{"formula": "GeO2", "sg": "P21/c", "xc": "r2SCAN", "remark": "doubtful", "hole mass (harmonic mean over directions) [m_e]": 2.768}
{"formula": "Sr2LuSbO6", "sg": "C2/m, monoclinic", "xc": "PBEsol", "mean electron mass [electron masses]": 0.38}
{"formula": "MgCd3SSe3", "sg": "P3m1, trigonal", "case": "under biaxial strain of -4.5% in the (0001) plane, other dimensions fixed", "xc": "HSE06", "calculated smallest direct gap [eV]": 2.094, "energy relative to the unstrained cell [meV/atom]": 46.83, "mean in-plane stress, positive in tension [GPa]": -6.421}
{"formula": "Pb6SSe4Te", "sg": "P3m1, trigonal", "case": "under biaxial strain of +1.2% in the (0001) plane", "xc": "GFN1-xTB (tight binding)", "volume [Å³ per atom]": 26.4}
{"formula": "InAl4BN6", "sg": "Cm", "xc": "HSE06", "calculated smallest direct gap [eV]": 3.726, "median energy of the optical transitions [eV]": 9.642}
{"formula": "FeCoPd4Ni5", "sg": "Cm", "xc": "PBEsol", "net moment [μB per atom]": 0.85}
{"formula": "MnFe4", "sg": "C2/m, monoclinic", "xc": "PBEsol", "net moment [μB per atom]": 1.85}
{"formula": "Cr5Ge3C", "sg": "P6_3/mcm, hexagonal", "xc": "PET-OMat-S (machine-learned potential)", "shear modulus (Hill average) [GPa]": 92.99, "Young's modulus (Hill average) [GPa]": 230.6, "elastic constant C11 [GPa]": 286.5, "elastic constant C12 [GPa]": 109.6, "elastic constant C13 [GPa]": 73.81, "elastic constant C33 [GPa]": 249.5}